Simulation summary

At the PBE level, Se6 Sn1 Sr1 Ti2 [P4/mmm] shows a crystallographic density Dx of 5.123 g cm⁻³, an average nearest-neighbor distance of 2.708 angstrom, an a-axis length of 5.010 angstrom, a lattice parameter c of 10.02 angstrom and a mean distance d_avg of the 2 nearest atoms from the Se site of 2.505 angstrom.

At the rev-vdW-DF2 level, C1 Hf1 Si1 Sn1 [R3m] shows a crystallographic density Dx of 7.908 g cm⁻³, an average nearest-neighbor distance of 2.272 angstrom, an a-axis length of 3.214 angstrom, a lattice parameter c of 47.51 angstrom and a mean first-shell distance at the Hf site of 2.813 angstrom.